DFT results

Crystal	Symmetry	System	experiment	Theory	Remark	Result
hexagonal Co₁₂Mo₂TaTi	P6̄m2, hexagonal	neutral Ti on the Mo site (TiMo), 48-atom cell, from the pure elements	-	HSE06	doubtful: it includes the strain energy of another functional's geometry	defect formation enthalpy ΔH_f -1.5 eV
tetragonal Au₈Sn(001)	I4/mmm, tetragonal	8.2 Å film	-	LDA	doubtful: it includes the strain energy of another functional's geometry	specific surface energy 1.6 J/m^2
hexagonal Al₃CoNi₂Zr₃(101̄0)	P6̄2m, hexagonal	17.6 Å film	-	LDA	doubtful: it includes the strain energy of another functional's geometry	specific surface energy 2.3 J/m^2
Ir2Co3	I4/mmm	-	-	PBEsol	without LO-TO splitting	highest phonon wavenumber at q = 0 (without LO–TO splitting) 265 cm⁻¹
A15 V3Sn	Pm-3n	-	-	optB88-vdW	-	N(E) within ~0.4 eV of E_F 1.426 states/eV per atom
KGaSe2	C2/c	-	-	SCAN+rVV10	-	conduction-band effective mass 0.95 m0
tetragonal germanium disulfide	P4₂/nmc, tetragonal	-	GeS2 (amorphous): refractive index 2.1635 (at 532 nm)	LDA	-	photon energy at which the absorption coefficient reaches 10 μm⁻¹ 3.078 eV; optical reflectivity at a wavelength of 589 nm 26.87 %; refractive index at 589 nm 3.133; refractive index at 193 nm 1.704
tetragonal Al₂NbPt₃(101)	P4/mmm, tetragonal	5.5 Å film	-	HSE06	-	N(E) within ~0.2 eV of E_F 0.321 states/eV per atom
tetragonal Cd₄SeTe₄Zn	I4̄m2, tetragonal	neutral Cd on the Te site (CdTe) (next to 2 Cd and 2 Zn), 30-atom cell, from the pure elements	-	HSE06	-	defect formation enthalpy ΔH_f 3.5 eV
monoclinic FeSc₂Si₂	C2/m, monoclinic	Al substitutional on Si (AlSi) (3-fold site), 1 in 12	-	HSE06	-	substitution energy 1.2 eV
trigonal AsClTe	P3m1, trigonal	-	-	PET-MAD-S 1.6+D3(BJ) (machine-learned potential)	-	bulk modulus K 28 GPa
zincblende cadmium telluride	F4̄3m, cubic	Sr substitutional on Cd (SrCd), 1 in 16	undoped CdTe (F-43m): band gap 1.5 eV (bulk)	BLYP+U	-	calculated largest E_g near the Fermi energy 0.792 eV; calculated HOMO-LUMO gap 0.792 eV
In₃MgY₄	-	film with its surfaces parallel to the (100) planes, about 10 Å thick ({110} on the underlying cubic axes), with Pb for the outermost In	-	r²SCAN	-	N(E) within ~0.2 eV of E_F 0.732 states/eV per atom
tetragonal ordered Zr₀.₂₅Ti₀.₇₅N	I4/mmm, tetragonal	-	-	HSE06	doubtful: it includes the strain energy of another functional's geometry	E_form -1.8 eV per atom
YAgSSe	P21	(100) surface, 12.5 Å film	-	optPBE-vdW	-	specific surface energy 0.6 J/m^2
orthorhombic copper tetraborate	Cmcm, orthorhombic	Al substitutional on B (AlB) (site 2 of 2), 1 in 16	-	HSE06	doubtful: it includes the strain energy of another functional's geometry	substitution energy -0.1 eV
tetragonal Al₄AuGa₂La	P4/mmm, tetragonal	Hg substitutional on Ga (HgGa), 1 in 8	-	r²SCAN	-	substitution energy 0.2 eV
rhombohedral BaIn₃Ru	R3̄m, rhombohedral	Ir substitutional on Ru (IrRu), 1 in 7	-	PBEsol	-	N(E) within ~0.4 eV of E_F 0.530 states/eV per atom
triclinic Ge₂MgO₁₂Si₂Zn₃	P1, triclinic	-	-	PBEsol	doubtful	directional harmonic mean hole mass ⟨1/m_h*⟩⁻¹ 3.100 m0
9R-barium ruthenate	-	Bi substitutional on Ba (BiBa) (site 2 of 2), 1 in 6	-	r²SCAN	-	N(E) within ~0.4 eV of E_F 0.530 states/eV per atom
Sn6Te3Se2	C2/m	-	-	r²SCAN	-	N(E) within ~0.4 eV of E_F 0.354 states/eV per atom
Zr2S3	P-31c	neutral Zr vacancy (site 3 of 3), 40-atom cell	-	r²SCAN	-	N(E) within ~0.4 eV of E_F 0.384 states/eV per atom
AlSc2InN4	P2/m	-	-	rev-vdW-DF2	-	calculated bandgap 1.4 eV
Ga7P3AsSb3	P1	neutral P vacancy (site 1 of 3), 42-atom cell	-	HSE06	-	calculated HOMO-LUMO gap 0.000 eV
Zr5TaSb2	C2/c	neutral Sb-on-Ta antisite, 32-atom cell, from the pure elements	-	PBEsol	-	defect formation enthalpy ΔH_f -2.1 eV
tetragonal ordered GaP₀.₇₅Sb₀.₂₅	I4̄2m, tetragonal	-	-	MACE-MPA-0 (machine-learned potential)	-	E_form -0.3 eV per atom
tetragonal B₂GeMg₂Rh₅	P4/mbm, tetragonal	-	-	r2SCAN+SOC	-	N(E) within ~0.4 eV of E_F 0.211 states/eV per atom
tetragonal MoPdTa₂	P4/mmm, tetragonal	W substitutional on Mo (WMo), 1 in 8	-	MS0	doubtful: it includes the strain energy of another functional's geometry	substitution energy 0.3 eV
tetragonal MgRh₅Zr₄(110)	P4/mmm, tetragonal	9.2 Å film	-	r2SCAN+rVV10	-	workfunction 4.1 eV
monoclinic GeLa₆S₂Te₃(010)	C2/m, monoclinic	12.9 Å film	-	LDA	-	N(E) within ~0.2 eV of E_F 0.526 states/eV per atom
rhombohedral O₆Ta₃Ti	R3̄, rhombohedral	Cl substitutional on O (ClO) (4-fold site), 1 in 24	-	r2SCAN+D3(BJ)-ATM	doubtful: it includes the strain energy of another functional's geometry	substitution energy 3.9 eV
tetragonal In₄Pt	P4/nbm, tetragonal	-	-	r²SCAN	-	calculated bandgap 0.0 eV